Computed values

When CaAl$_2$Ge$_2$ (P$\bar{3}$m1, No. 164) is calculated with r2SCAN, the rms electron velocity at the Fermi level is 3.48 10⁵ m/s, the ħω_p,a is 1.03 eV, the plasma frequency along the b axis is 1.03 eV and the plasma frequency ω$_p$ along c is 0.56 eV.

When D023 HfAl$_3$ is calculated with r2SCAN, the rms electron velocity at the Fermi level is 7.30 10⁵ m/s.

We ran r2SCAN on CaRhP (P2$_1$3, No. 198) and found that its rms electron velocity at the Fermi level is 4.71 10⁵ m/s, its ħω_p,a is 2.48 eV, its plasma frequency along the b axis is 2.48 eV and its plasma frequency ω$_p$ along c is 2.48 eV.

When V$_4$AlC$_3$ MAX phase (P6$_3$/mmc, No. 194) is calculated with r2SCAN, the rms electron velocity at the Fermi level is 2.55 10⁵ m/s, the ħω_p,a is 2.88 eV, the plasma frequency along the b axis is 2.88 eV and the plasma frequency ω$_p$ along c is 1.56 eV.

When OsAl$_3$ (P6$_3$/mmc, No. 194) is calculated with r2SCAN, the rms electron velocity at the Fermi level is 7.29 10⁵ m/s, the ħω_p,a is 5.39 eV, the plasma frequency along the b axis is 5.39 eV and the plasma frequency ω$_p$ along c is 2.60 eV.

When Ta$_2$B (I4/mcm, No. 140) is calculated with r2SCAN, the rms electron velocity at the Fermi level is 5.02 10⁵ m/s, the ħω_p,a is 3.69 eV, the plasma frequency along the b axis is 3.69 eV and the plasma frequency ω$_p$ along c is 6.03 eV.

We ran r2SCAN on BaHg2Bi (Pnma) and found that its rms electron velocity at the Fermi level is 4.75 10⁵ m/s.

When Cu2HfIn (Fm-3m) is calculated with r2SCAN, the rms electron velocity at the Fermi level is 8.12 10⁵ m/s.

We ran r2SCAN on Na$_3$Ag (Pmmn, No. 59) and found that its rms electron velocity at the Fermi level is 8.49 10⁵ m/s, its ħω_p,a is 4.84 eV, its plasma frequency along the b axis is 4.91 eV and its plasma frequency ω$_p$ along c is 4.91 eV.

We ran r2SCAN on TiV$_3$N$_4$ (Pm$\bar{3}$m, No. 221) and found that its rms electron velocity at the Fermi level is 2.00 10⁵ m/s, its ħω_p,a is 2.42 eV, its plasma frequency along the b axis is 2.42 eV and its plasma frequency ω$_p$ along c is 2.42 eV.

We ran r2SCAN on TlNb4O5F (P4/mmm) and found that its rms electron velocity at the Fermi level is 4.32 10⁵ m/s.

When Ta$_4$Nb$_2$C$_5$ (C2/m, No. 12) is calculated with r2SCAN, the rms electron velocity at the Fermi level is 4.63 10⁵ m/s, the ħω_p,a is 4.10 eV, the plasma frequency along the b axis is 3.98 eV and the plasma frequency ω$_p$ along c is 3.50 eV.

When Ta2AuAl3 (P63/mmc) is calculated with r2SCAN, the rms electron velocity at the Fermi level is 4.57 10⁵ m/s, the ħω_p,a is 2.18 eV, the plasma frequency along the b axis is 2.18 eV and the plasma frequency ω$_p$ along c is 3.46 eV.

When Ba$_2$PtZn (Amm2, No. 38) is calculated with r2SCAN, the rms electron velocity at the Fermi level is 4.24 10⁵ m/s, the ħω_p,a is 3.48 eV, the plasma frequency along the b axis is 3.10 eV and the plasma frequency ω$_p$ along c is 2.49 eV.

We ran r2SCAN on Ti3Bi2 (P4/nmm) and found that its rms electron velocity at the Fermi level is 3.35 10⁵ m/s, its ħω_p,a is 2.63 eV, its plasma frequency along the b axis is 2.63 eV and its plasma frequency ω$_p$ along c is 0.52 eV.

We ran r2SCAN on Ca$_2$HgTl (Fm$\bar{3}$m, No. 225) and found that its rms electron velocity at the Fermi level is 8.94 10⁵ m/s, its ħω_p,a is 6.20 eV, its plasma frequency along the b axis is 6.20 eV and its plasma frequency ω$_p$ along c is 6.20 eV.

We ran r2SCAN on Zr$_3$Au$_2$Al (Fd$\bar{3}$m, No. 227) and found that its rms electron velocity at the Fermi level is 1.96 10⁵ m/s.

We ran r2SCAN on Y$_4$GeS$_3$ (R$\bar{3}$m, No. 166) and found that its rms electron velocity at the Fermi level is 6.21 10⁵ m/s, its ħω_p,a is 3.89 eV, its plasma frequency along the b axis is 3.89 eV and its plasma frequency ω$_p$ along c is 2.74 eV.

We ran r2SCAN on LiSrGe2 (Pnma) and found that its rms electron velocity at the Fermi level is 5.73 10⁵ m/s, its ħω_p,a is 3.43 eV, its plasma frequency along the b axis is 4.01 eV and its plasma frequency ω$_p$ along c is 1.38 eV.

We ran r2SCAN on MgTi4C3 (R-3m) and found that its rms electron velocity at the Fermi level is 2.81 10⁵ m/s, its ħω_p,a is 2.80 eV, its plasma frequency along the b axis is 2.80 eV and its plasma frequency ω$_p$ along c is 2.25 eV.

When HfTe2 (P-3m1) is calculated with r2SCAN, the rms electron velocity at the Fermi level is 4.41 10⁵ m/s, the ħω_p,a is 2.10 eV, the plasma frequency along the b axis is 2.10 eV and the plasma frequency ω$_p$ along c is 0.91 eV.

When Ti$_3$Tl (I4/mmm, No. 139) is calculated with r2SCAN, the rms electron velocity at the Fermi level is 2.60 10⁵ m/s, the ħω_p,a is 2.60 eV, the plasma frequency along the b axis is 2.60 eV and the plasma frequency ω$_p$ along c is 1.65 eV.

We ran r2SCAN on Y4Co3Cu (Pmm2) and found that its rms electron velocity at the Fermi level is 1.89 10⁵ m/s, its ħω_p,a is 1.43 eV, its plasma frequency along the b axis is 1.48 eV and its plasma frequency ω$_p$ along c is 1.76 eV.

We ran r2SCAN on ZrTi$_2$N (Cmmm, No. 65) and found that its rms electron velocity at the Fermi level is 4.49 10⁵ m/s, its ħω_p,a is 2.71 eV, its plasma frequency along the b axis is 3.66 eV and its plasma frequency ω$_p$ along c is 4.14 eV.